Simulation summary

Task: estimate the vdW-DF-cx result for In3GaO6 (space group R3) (remark: doubtful).
Answer: orientationally averaged effective hole mass (harmonic average) 1.633 m₀

Task: estimate the GGA-PBEsol result for Mg2CdZn3O6 (space group Cm) (remark: doubtful).
Answer: orientationally averaged effective hole mass (harmonic average) 0.761 m₀

Task: estimate the GGA-PBEsol result for AlIn2GaO6 (space group R3, #146).
Answer: orientationally averaged effective hole mass (harmonic average) 1.694 m₀

Q: What does GGA-PBE give for HfTi3O8 (space group C222) (+2.4% uniaxial strain along [010]) (remark: doubtful)?
A: The orientationally averaged effective hole mass (harmonic average) is 2.917 m₀.

Task: estimate the LDA (VWN) result for Cd2Bi2Se5 (space group P-3m1, #164) (remark: doubtful: the gap is so narrow that the bands may be inverted).
Answer: orientationally averaged effective hole mass (harmonic average) 0.204 m₀

Q: What does GGA-PBEsol give for KCu2VSe4 (space group Ama2) (-2% biaxial strain in the (100) plane)?
A: The orientationally averaged effective hole mass (harmonic average) is 0.916 m₀.

Q: What does GGA-PBE give for InGaN2 (space group P6_3mc, #186) (under 6 GPa) (remark: doubtful: the gap is so narrow that the bands may be inverted)?
A: The orientationally averaged effective hole mass (harmonic average) is 0.723 m₀.

Q: What does GGA-PBE give for a 2D form of GeSnI4 (-0.75% in-plane biaxial strain) (remark: doubtful)?
A: The orientationally averaged effective hole mass (harmonic average) is 1.226 m₀.

Task: estimate the GGA-PBEsol result for Ta3SbO10 (space group Pm, #6) ([100] axis strained uniaxially by +1.6%) (remark: doubtful).
Answer: orientationally averaged effective hole mass (harmonic average) 4.834 m₀

Task: estimate the DFT-LDA result for MoWTe4 (space group P-6m2) (remark: doubtful).
Answer: orientationally averaged effective hole mass (harmonic average) 1.433 m₀

Task: estimate the DFT-LDA result for In3AlB2N6 (space group P31m, #157).
Answer: orientationally averaged effective hole mass (harmonic average) 0.435 m₀

Q: What does GGA-PBE give for Ba6SnSiO10 (space group I-42m, #121) (remark: doubtful)?
A: The orientationally averaged effective hole mass (harmonic average) is 1.148 m₀.

Q: What does GGA-PBE give for MgGeSb2 (space group Pna2_1, #33) (+0.5% equibiaxial strain in (001))?
A: The orientationally averaged effective hole mass (harmonic average) is 0.098 m₀.

Task: estimate the optB88-vdW result for SrSc2HfO6 (space group Imm2, #44).
Answer: orientationally averaged effective hole mass (harmonic average) 1.212 m₀

Task: estimate the GGA-PBE result for ScCu2InO4 (space group P-3m1) (+2% uniaxial strain along [1-100]) (remark: doubtful).
Answer: orientationally averaged effective hole mass (harmonic average) 2.708 m₀

Q: What does PBE+D3(BJ) give for Al3P2As (space group P3m1, #156)?
A: The orientationally averaged effective hole mass (harmonic average) is 0.314 m₀.

Q: What does GFN1-xTB (tight binding) give for 8H-SiC (space group P6_3mc, #186) (-1.5% equibiaxial strain in (0001))?
A: The orientationally averaged effective hole mass (harmonic average) is 1.026 m₀, the E_strained − E_unstrained is 8.008 meV per atom and the average in-plane normal stress (+ tensile, − compressive) is -7.756 GPa.
In the lab, unstrained SiC (alpha, wurtzite, P63mc) shows a hole mass of 1 m_e (300 K).

Q: What does DFT-LDA give for Mg5S4Se (space group R3m, #160)?
A: The orientationally averaged effective hole mass (harmonic average) is 0.708 m₀.

Task: estimate the PBE+U result for gamma-HMnO2 (space group P21/c) (at 4 GPa).
Answer: orientationally averaged effective hole mass (harmonic average) 2.834 m₀ and maximum local spin moment 3.836 μ_B

Task: estimate the LDA+U result for SrPbTi2O6 (space group Imm2, #44) ([001] axis strained uniaxially by +3%).
Answer: orientationally averaged effective hole mass (harmonic average) 1.130 m₀

Task: estimate the GGA-PBE result for smithsonite (ZnCO3) (space group R-3c) (+3% biaxial strain in the (10-10) plane, other dimensions held).
Answer: orientationally averaged effective hole mass (harmonic average) 1.730 m₀, E_strained − E_unstrained 11.72 meV per atom and average in-plane normal stress (+ tensile, − compressive) 6.182 GPa

Q: What does WC give for B3SbAs2 (space group Imm2, #44)?
A: The orientationally averaged effective hole mass (harmonic average) is 0.230 m₀.

Q: What does GGA-PBE give for Cd6TeS3Se2 (space group Cm, #8) (-0.5% equibiaxial strain in (001)) (remark: doubtful)?
A: The orientationally averaged effective hole mass (harmonic average) is 0.254 m₀.

Q: What does GGA-PBE give for Ba2ZnBiSb (space group Ima2, #46) ((100) in-plane biaxial strain of +2.4%, no out-of-plane cell relaxation)?
A: The orientationally averaged effective hole mass (harmonic average) is 0.187 m₀, the E_strained − E_unstrained is 9.005 meV per atom and the average in-plane normal stress (+ tensile, − compressive) is 1.518 GPa.